Simulation summary

GGA-PBE run on rutile CrO2 (001) surface (space group P4_2/mnm), slab thickness = 7.2 Å (remark: doubtful) finished: near-Fermi-level density of states (DOS, window half-width ≈ 0.2 eV) = 0.153 states/eV per atom
DFT-LDA run on monoclinic Sc2AlInN4 (space group Cm) finished: calculated Eg = 1.23 eV
GGA-PBEsol run on hexagonal Ca2Y2CAs2 (space group P-6m2), Se_{As}, 25% Se doping (remark: doubtful) finished: near-Fermi-level density of states (DOS, window half-width ≈ 0.4 eV) = 0.342 states/eV per atom
DFT-LDA run on orthorhombic Co3Cu2 (001) surface (space group Immm), slab thickness = 12.1 Å finished: near-Fermi-level density of states (DOS, window half-width ≈ 0.2 eV) = 1.264 states/eV per atom, spin polarisation near the Fermi level = -64.63 %, maximum atom-resolved spin moment = 1.635 μB
GGA-PBEsol run on cubic Na4BrCl3 (space group Pm-3m) finished: maximum zone-centre phonon frequency ω_max of the modelled cell = 196.6 cm⁻¹, ΔE_mix vs. Fm-3m NaCl and Fm-3m NaBr = 9.266 meV/atom
GGA-PBE run on Ruddlesden-Popper Ba2PbO4, F_{O} (2-fold site), 12.5% F doping finished: a-axis lattice constant = 4.401 angstrom, c-axis length = 13.77 angstrom, mean distance between the dopant and the closest atom = 2.538 angstrom, relative change in mean atomic volume = 3.855 %
SCAN run on CaCdSSe (space group Pmm2), Ga substituting for Cd, 12.5% Ga finished: calculated largest energy gap near the Fermi level = 1.844 eV, calculated HOMO-LUMO gap = 0.000 eV
MACE-MPA-0 (machine-learned potential) run on B2 RuAl (110) surface, slab thickness = 10.6 Å finished: specific surface energy = 2.30 J m⁻²